formula & space group & system & theory & calculated band gap [eV] & experiment \\
\hline
tantalum(III) nitride (TaN) & P$\bar{6}$2m, hexagonal & +1.6% biaxial strain in the (0001) plane, other dimensions held & HISS+SOC & 0.00 & unstrained TaN (ε, hexagonal, P-62m): band gap 0 eV (a metal, no gap) \\